Computed values

## low-density amorphous structure of InGaZnO4 at 5.53 grams per cubic centimetre, Ga atom (bonded to 4 O; to 5 O without the defect; 2.28 Å from the defect) at an O vacancy (charge +2; the missing O was bonded to 2 Ga and 2 Zn; nearest metals Zn at 2.1 Å, Ga at 2.3 Å, Ga at 2.4 Å, Zn at 2.4 Å and Ga at 2.9 Å)
r2SCAN results
remark: such values missed their lab check; a learned potential made the glass
quadrupole coupling C_Q of ⁷¹Ga: 30.9 MHz
field-gradient asymmetry η: 0.32